Simulation summary

Task: estimate the r2SCAN with HSE06 band edges result for Ag substituting for Ce in fluorite CeO2 (remark: a charge may not be stable).
Answer: zero-phonon line energy E_ZPL for capture of a hole by the defect with charge -2 1.91 eV, lattice relaxation energy for hole capture by the -2 charge state 0.92 eV, avg. phonon energy (h⁺ capture at q = -2) 28 meV, classical energy barrier for hole capture by multiphonon emission at charge -2 0.27 eV and emission linewidth at 300 K for hole capture by the -2 charge state 0.54 eV

Task: estimate the DD-RSH-CAM result for Si substituting for O in MgZnO2 (space group Pmc21, #26) (ordered alloy, Wyckoff position 2a, neighbors: 2 Mg + 2 Zn, mean distance 1.98 Å).
Answer: ZPL energy for electron capture by the +5 charge state 2.96 eV, lattice relaxation energy for electron capture by the +5 charge state 0.44 eV, emission peak energy for radiative electron capture in charge state +5 2.52 eV and emission FWHM at 300 K for electron capture in charge state +5 0.40 eV

Q: What does DD-RSH-CAM give for Ru substituting for Mg in MgAl2O4 spinel?
A: The zero-phonon line energy E_ZPL for capture of a hole by the defect with charge 0 is 4.62 eV, the lattice relaxation energy for hole capture by the 0 charge state is 1.05 eV, the avg. phonon energy (h⁺ capture at q = 0) is 93 meV, the Huang–Rhys factor S (lower bound, hole capture, q = 0) is 11.3, the classical energy barrier for hole capture by multiphonon emission at charge 0 is 3.05 eV and the Eem (radiative h⁺ capture, initial charge 0) is 3.58 eV.

Task: estimate the DD-RSH-CAM result for Fe substituting for Be in bromellite (BeO) (remark: this method missed its lab check on levels).
Answer: ZPL energy for electron capture by the +1 charge state 6.57 eV, lattice relaxation energy for electron capture by the +1 charge state 1.16 eV, mean phonon energy Eph for capture of an electron by the +1 charge state 114 meV, Huang–Rhys factor (lower bound) for electron capture in the +1 charge state 10.2, classical nonradiative multiphonon (NMP) barrier for electron capture in charge state +1 6.29 eV and emission peak energy for radiative electron capture in charge state +1 5.41 eV